| Crystal | Case | Method | Remark | Electron affinity (EA) [eV] |
|---|---|---|---|---|
| CoCl2 | ultrathin sheet, in-plane uniaxial ε = +2%, ⊥ shortest lattice translation | GGA-PBE | - | 5.90 |
| WMoO6 | sheet | GGA-PBE | doubtful | 7.49 |
| Hf2S3Se | ultrathin sheet | r2SCAN meta-GGA | - | 5.06 |
| GeSe | sheet, +3% biaxial strain in its plane | AM05 | - | 3.57 |
| Hf2ZrS5Se | ultrathin sheet | GGA-PBEsol | - | 5.22 |
| SnPtS2Se2 | ultrathin sheet, in-plane uniaxial ε = +0.5%, ⊥ shortest lattice translation | rev-vdW-DF2 | doubtful | 4.64 |
| WSSe | ultrathin sheet, both in-plane lattice constants changed by -1.2% | GGA-PBE | doubtful | 3.82 |
| PtSSe | sheet | DFT-LDA | - | 4.64 |
| HfSe2 | sheet | WC | - | 5.08 |
| Sb4Se3Te3 | sheet | GGA-PBEsol | - | 4.75 |
| RuNiCl6 | ultrathin sheet, both in-plane lattice constants changed by +0.5% | RPBE | - | 5.77 |
| In2SeS | ultrathin sheet | r2SCAN meta-GGA | doubtful | 3.64 |
| WMoTe4 | sheet, +2.4% biaxial strain in its plane | HSE06@PBE | - | 3.52 |
| Bi4SeTe5 | ultrathin sheet, in-plane uniaxial ε = +2.4%, ⊥ shortest lattice translation | GGA-PBEsol | - | 4.73 |
| GeSb2Te4 | ultrathin sheet, uniaxial Δa/a0 = -1%, with a the shortest lattice vector | PBEsol+SOC | - | 4.43 |
| CrCl3 | ultrathin sheet | r2SCAN meta-GGA | - | 4.92 |
| CdZnCl4 | ultrathin sheet | GGA-PBE | - | 3.85 |
| WMoS4 | sheet, -1% uniaxial strain in its plane, at right angles to a shortest lattice vector | HSE06@PBE | - | 3.71 |
| BiSbS3 | ultrathin sheet, both in-plane lattice constants changed by +2.4% | GGA-PBE | - | 5.18 |
| SnBi2Te4 | ultrathin sheet | HSE06@PBE | - | 4.11 |
| AgInI2 | ultrathin sheet | LAK | - | 3.19 |
| Ge3Si3P4As2 | ultrathin sheet, both in-plane lattice constants changed by +4% | HSE06@PBE | doubtful | 3.83 |
| PbSO4 | sheet | revPBE | - | 3.01 |
| GaSe | sheet, +2.25% biaxial strain in its plane | vdW-DF2 | - | 5.17 |
| GeS | ultrathin sheet | r2SCAN meta-GGA | - | 3.15 |
| HfZrTiSe6 | ultrathin sheet, both in-plane lattice constants changed by +2.4% | vdW-DF-cx | - | 5.42 |
| ZrAsBr | ultrathin sheet, εyy = +2.4%, other strain components zero, y in-plane and ⊥ shortest lattice vector | PW91 | doubtful | 3.60 |
| Zn2SnBr6 | ultrathin sheet | PBE+D3(BJ) | - | 3.73 |
| In8Te2Se5S | ultrathin sheet, εyy = +3%, other strain components zero, y in-plane and ⊥ shortest lattice vector | PBE+D3(BJ) | - | 4.42 |
| YCl3 | ultrathin sheet, both in-plane lattice constants changed by +1.5% | r2SCAN meta-GGA | - | 3.10 |
| SnPtS4 | ultrathin sheet | HSE06 hybrid DFT | - | 4.58 |
| YInTe2Cl2 | ultrathin sheet | HSE06@PBE | doubtful | 3.51 |